DFT results

the gas-phase dissociation Ga(OAc) → Ga + OAc; PBE0-D3(BJ)//ωB97X-D3(BJ) (remark: not checked against measurements); bond dissociation energy at 0 K: 4.52 eV
Pd + Br dissociation channel of the isolated PdBr molecule; r2SCAN-D4//ωB97X-D3(BJ) (remark: not checked against measurements; includes a large, rough spin-orbit shift); bond dissociation energy at 0 K: 2.80 eV
bond scission in a free Si(CF3)Cl molecule to form SiCl and CF3; PBE0-D3(BJ)//ωB97X-D3(BJ) (remark: not checked against measurements); bond dissociation energy at 0 K: 2.74 eV
reaction C2F5CN(g) → CF2CF2CN(g) + F(g), parent molecule: pentafluoropropionitrile; r2SCAN-D4//ωB97X-D3(BJ) (remark: not checked against measurements); bond dissociation energy at 0 K: 5.16 eV
gas-phase dissociation Nb(vinyl)Cl4 → Nb(vinyl)Cl3 + Cl; ωB97M-V//ωB97X-D3(BJ) (remark: not checked against measurements); bond dissociation energy at 0 K: 2.99 eV
the gas-phase dissociation Ru(MeCp)2 → Ru(MeCp) + MeCp; ωB97M-V//ωB97X-D3(BJ) (remark: not checked against measurements); bond dissociation energy at 0 K: 5.86 eV
reaction CoHF(g) → CoF(g) + H(g); PBE0-D3(BJ)//ωB97X-D3(BJ) (remark: not checked against measurements; a ground state's spin is unsure); bond dissociation energy at 0 K: 2.90 eV
gas-phase dissociation SeEt2 → SeEt + C2H5; r2SCAN-D4//ωB97X-D3(BJ) (remark: not checked against measurements); bond dissociation energy at 0 K: 2.38 eV